HSE06 on r²SCAN geometries predicts that an added Sc atom in a-SiN:H (H content 20 at.%) (total cell charge 0, mean over cells of the lowest-energy site) (remark: not checked against measurements; the glass is a bond-switching model; the guest binds to a flaw of the glass in some cells) has a solution energy relative to a free Sc atom of -4.37 eV.

rev-vdW-DF2 predicts that WSSe bilayer sliding from AbA BcB to AbA CaC stacking, lower layer Se-W-S and upper layer S-W-Se from the bottom (εxx = εyy = -4%, atomic planes listed from the bottom, A/B/C for anions and a/b/c for cations) (remark: not checked against measurements; sensitive to the choice of valence shells) has a γDW (shear, Frenkel-Kontorova) of 1.088 eV/nm, a γDW (tensile, Frenkel-Kontorova) of 1.704 eV/nm and a tensile domain wall thickness in the FK model of 7.39 nm.

rev-vdW-DF2 predicts that the dissociation of adsorbed CH3CH2I to adsorbed CH3CHI and H on Ru(0001) with 2.5 preadsorbed acetylacetonate ligands per nm² (1.59 nm² cell, acac: acetylacetonate) (remark: this method missed its lab check on clean surfaces' barriers; the barrier may be too high, as the path starts above the reactants' lowest state; the clean surface's cell may differ in width; the clean surface's value is doubtful) has a ΔEa,app (covered − clean), with gas-phase reference states of 1.60 eV.

ωB97M-V/SMD//B3LYP-D4 predicts that the transformation of CH3C(O)OOH plus SiF3(SiH2PH2) into CH3COOH plus SiF3(OSiH2PH2) under aqueous conditions (undissociated species, c = 1 mol/L, pure H2O as implicit solvent only) (remark: checked against only a few measurements) has a reaction free energy at 25 °C of -539.7 kJ/mol and a ΔE_elec of reaction of -548.6 kJ/mol.

PBEsol ΔSCF on r²SCAN+rVV10 geometries gives an N atom (bonded to 2 N, and to Hf of the surface) of intact adsorbed benzotriazole on monoclinic HfO2(-111) fluorinated to 18.3 F atoms/nm² (θ = 0.76 nm⁻²) (remark: not checked against measurements; the surface is metastable, as it has a lower form; a bond of the surface opens) a core-level N 1s binding-energy shift (relative to N bonded to 2 N in gaseous benzotriazole) of 1.76 eV.

DD-r²SCAN predicts that a substitutional Pt impurity at the Ti site (PtTi) in rutile titanium dioxide in P4_2/mnm (total spin moment of 0 μB in the 0 charge state and 1 μB in the -1 charge state) (remark: depends on the cell's size; the host also self-traps holes; such values missed their lab check) has a photoluminescence linewidth at 0 K for recombination of a valence-band hole with the defect in charge state -1 of 0.50 eV.

r²SCAN+rVV10//rev-vdW-DF2 predicts that SiH3SiH2SiH2* on Si-terminated IrSi(011) (b < a < c) at a preadsorbed Si coverage of 7.6 nm⁻² (slab area 1.57 × 10⁻¹⁴ cm² per cell) (remark: the same calculation in rev-vdW-DF2 missed its lab check on clean surfaces; an adsorbate has partly split; an adsorbed state may be short-lived) has a change in adsorption energy relative to the clean surface (positive = weaker binding) of 1.49 eV.

r²SCAN+rVV10 gives a 6-atom Sb cluster on the bare MgO(100) surface (unreacted with the surface) (remark: this method missed its lab check; the flat form isn't level) an energy change on going from the flat-lying to the heaped or upright form of -1.77 eV.

DD-PBE0 on HSE06 geometries gives the complex formed by antisite Si on the N sublattice and a substitutional Mg impurity at the Si site (SiN–MgSi) in beta-silicon nitride (charge 0, spin 1/2, on the N site with 3 Si at a mean 1.73 Å, about Cs symmetry, nucleus: Si with 3 N at 1.74 to 1.77 Å and 1 Mg at 2.45 Å, 3.11 Å from the atom with the most spin) a site spin magnetisation (Voronoi-cell integration) of 0.261 electrons.

r²SCAN+rVV10 predicts that the band of the O-H stretch of OH bonded to two Zr (one mode per cell) at the reacting site after the step O-H* + MoO2Cl2 → O-MoO2Cl* + HCl on hydroxylated monoclinic ZrO2(001), with 7.5 bridging OH per nm² (1.1 nm² cell) (remark: the product may have lower forms) has a bond length averaged over the stretching bonds of 0.960 Å and a Cartesian harmonic force constant k coupling the two atoms along their bond of 50.5 eV/Å².

RPBE on r²SCAN geometries gives interstitial Au diffusion in zirconium carbide in Fm-3m (remark: not checked against measurements) a migration barrier in all three dimensions of 3.18 eV, a transition-state solution energy of Au, highest saddle, vs. elemental bulk Au of 9.58 eV, a relative energy of the true interstitial configuration, referenced to the most stable configuration with the atom on a host site of 2.59 eV and a migration barrier for purely interstitial diffusion, without occupying a host lattice site of 0.59 eV.

r²SCAN with a full core hole predicts that an O atom (neighbours Ga at 1.94 Å (which has 3 O), Ga at 1.94 Å (5 O), In at 2.12 Å (6 O); 3.54 Å from the defect) at an O vacancy (charge 0; the missing O was bonded to 3 Ga; nearest metals Ga at 1.9 Å, Ga at 2.2 Å, Ga at 2.4 Å, Ga at 2.6 Å and Ga at 3.9 Å) in amorphous In-Ga-O with In:Ga = 1:5 (remark: such values missed their lab check; a learned potential made the glass) has an O K-edge XANES onset shift (same atom, with defect minus without) of -0.23 eV and an O K-edge absorption centroid shift relative to the same atom without the defect of 0.07 eV.

hybrid DFT (HSE06) gives Ca on Y's site next to Zr on Y's site in cubic Y2O3 in Ia-3 (in its lowest form at each charge) (remark: not checked against measurements) a formation energy change ΔE_form of the defect in charge state 0 for a -1.5% hydrostatic change in cell volume of -74 meV, a formation energy change ΔE_form of the defect in charge state 0 for a +1.5% hydrostatic change in cell volume of 69 meV, a strain-induced change in formation energy of the defect in charge state 0, most favourable orientation, (001) biaxial strain of -2% of -122 meV, a strain-induced change in formation energy of the defect in charge state 0, most favourable orientation, (001) biaxial strain of +2% of 76 meV, a formation energy at -1% strain under [110] uniaxial stress relative to the unstrained crystal, charge state 0, energetically most favourable orientation of -37 meV and a formation energy at +1% strain under [110] uniaxial stress relative to the unstrained crystal, charge state 0, energetically most favourable orientation of 2 meV.

DFT (r2SCAN) predicts that the complex formed by a substitutional S impurity at the O site and a substitutional Mg impurity at the Ga site (SO–MgGa) in β-gallium oxide (charge +3, on the O site with 3 Ga at 1.84 to 1.94 Å and the Ga site with 6 O at 1.94 to 2.07 Å, atom: S with 2 O at 1.60 to 1.61 Å, 1 Ga at 2.37 Å and 1 Mg at 2.50 Å, part of the defect) has a net Bader charge on S in the ground state of 1.12 e.

HSE06 on r²SCAN geometries predicts that an H atom (of a hydroxyl; nearest O at 0.972 and 2.20 Å; its O has Ga at 1.87 Å (which has 4 O), Ga at 2.19 Å (5 O)) at interstitial H (charge +1; as a hydroxyl; nearest metals Ga at 2.3 Å, Ga at 2.8 Å, Ga at 2.9 Å, Zn at 2.9 Å and Ga at 3.1 Å) in amorphous Ga-Zn oxide (Ga:Zn = 5:1) (remark: such values missed their lab check, which had only other elements; a learned potential made the glass) has a C_Q(²H) of 0.281 MHz and an electric field gradient asymmetry parameter of 0.06.

PBE0-D3(BJ)//ωB97X-D3(BJ) gives the reactant complex of the gas-phase abstraction Pt(CH3)3Cp + NH2 → Pt(CH2)(CH3)2Cp + NH3 (spin doublet) (remark: not checked against measurements) an enthalpy change from the free reactants at 298 K of -8.6 kJ/mol.

transition-state theory on RPBE with PBEsol's prefactor gives a single Ag adatom on two layers of pseudomorphic Ag on Pt(111) (remark: not checked against measurements; the added element's arrangement is assumed; only a scale, as the barrier is under 3 kT) a k_hop per path along the easiest direction (T = 25 °C) of 5.6e+11 s⁻¹, a k_hop per path along the easiest direction (T = 100 °C) of 6.6e+11 s⁻¹, a k_hop per path along the easiest direction (T = 250 °C) of 8e+11 s⁻¹ and a k_hop per path along the easiest direction (T = 400 °C) of 8.9e+11 s⁻¹.

TASK predicts that an H interstitial near where HfO2 meets the (0001) face of GaN (1.2 Å into the GaN from interface 1, the Ga face, (0001), of GaN against HfO2, bonded to 1 N at charge +1, bonded to 1 Ga + 1 Hf at charge -1) (remark: one site in one model; a metastable level in HSE06; includes a wider rearrangement of the stack; the H stays a proton, with its electrons on the stack's own atoms; its depth differs with its charge; the same calculation in HSE06 missed its lab check) has a thermodynamic charge transition level ε(0/-1) referenced to the GaN valence band maximum of 0.50 eV.

DFT (r2SCAN) gives an O atom (bonded to 2 Ga and 1 Zn; 3.78 Å from the defect) at an O vacancy with one H 2.6 Å away (charge -1; as H on metal; the missing O was bonded to 3 Ga; the metals nearest to the vacant site are Ga at 1.4 Å, Ga at 1.6 Å, Ga at 2.2 Å, Ga at 3.4 Å and Zn at 3.4 Å) in amorphous Ga-Zn-O with Ga:Zn = 2:1 (remark: not checked against measurements; a learned potential made the glass; metals trap two of the electrons; without the cell's charged background, about 0.2 eV higher per unit of positive charge; with the core hole its sign may differ) an O 1s XPS binding energy shift (initial-state approximation) referenced to the mean of all O sites in the defect-free film of -0.37 eV and an initial-state O 1s core-level shift (CLS) from the same atom's binding energy in the pristine structure of -0.04 eV.

HSE06 ΔSCF on r²SCAN+rVV10 geometries gives an O atom (in O4Ru; bonded to Ru, and to 2 Ga of the surface) of reacted RuO4 (split into O3Ru (on Ga and N) and O (on Ga)) on bare (10-10) face of GaN (θ = 1.01 nm⁻²) (remark: its lab check passed, but had no case like this; other products may be lower; less sure, as electrons probably drifted into a level that the hole pulls down) an O 1s binding energy (referenced to the vacuum level of the adsorbate-free surface, calibrated to one measured line) of 534.58 eV.

r²SCAN ΔSCF on r²SCAN+rVV10 geometries predicts that a C atom (bonded to H and 2 C, and to 3 Mo of the surface; one of 2 alike) of intact adsorbed Mo(C6H6)2 on bare Mo(110) surface (θ = 0.89 nm⁻²) (remark: not checked against measurements; partly dissociated, with a bond stretched by over 18%) has a core-level C 1s binding-energy shift (relative to C bonded to H, 2 C and Mo in gaseous Mo(C6H6)2, after adding the adsorbate-free surface's work function) of -0.88 eV, an initial-state part of the C 1s shift (relative to C bonded to H, 2 C and Mo in gaseous Mo(C6H6)2, after adding the adsorbate-free surface's work function) of 1.60 eV and a final-state (screening) part of the C 1s shift (relative to C bonded to H, 2 C and Mo in gaseous Mo(C6H6)2, after adding the adsorbate-free surface's work function) of -2.48 eV.

RPBE//r²SCAN+rVV10 gives the etch step (*O)3SiF + HBr(g) → (*O)2SiBrF + *OH (HBr breaking the Si-O back bond) on amorphous SiO2 with a surface OH density of 4.1 nm⁻² (reacting Si: initial d(Si-F) = 1.58 Å, d(Si-O) = 1.60, 1.61, 1.63 Å, 1.63 Å bond broken, 1.45 nm² supercell) (remark: r2SCAN+rVV10 missed its lab check on barriers; one patch of a glass that a learned potential made; one site of one small amorphous model; the reference surface relaxed to a lower form; the surface is metastable, as it has a lower form) a barrier height ΔE‡ above the adsorbed pre-reaction complex of 1.12 eV, a saddle-point energy relative to the separated-reactant asymptote of 1.34 eV, a reverse barrier of 1.87 eV and an overall activation barrier ΔE‡ (largest uphill difference between any state and a subsequent one) of 1.34 eV.

HSE06 on r²SCAN geometries predicts that an O atom (bonded to 1 Ga and 3 Zn; 3.50 Å from the defect) at interstitial H (charge -1; as a hydroxyl; nearest metals Zn at 2.2 Å, Zn at 2.3 Å, Zn at 2.3 Å, Zn at 2.4 Å and Zn at 2.5 Å) in amorphous Ga-Zn-O with Ga:Zn = 1:5 (remark: such values missed their lab check; a learned potential made the glass; it may ionize in a larger cell; metals trap two of the electrons, and in HSE06 such forms are almost never as stable as charge +1) has a ¹⁷O QCC (C_Q) of -2.43 MHz.

ωB97X-D3(BJ) gives the ligand-exchange pathway from WOF4 + BCl3 to WOClF3 + BCl2F in the gas phase a ΔS_rxn at 298 K and 1 bar of 20.3 J/(mol K) and a change in zero-point energy on reaction of 1.3 kJ/mol.